compound, symmetry, theory, distance to the next valence band [eV]
AgInBr4, P-42c, r2SCAN+rVV10, 0.00
Cu2HfS3, C2/m, r²SCAN, 0.08
Rb2Pb(CO3)2, R-3m, r²SCAN, 0.00
NaAgP2O6, C2/c, r²SCAN, 0.06
LiAcPuO6, P312, r²SCAN, 0.39
BaGeTeO6, P-6c2, r²SCAN, 0.08
BiTeO4F, C2/m, r²SCAN, 0.18
Na4PbGe2S6, C2, r²SCAN, 0.75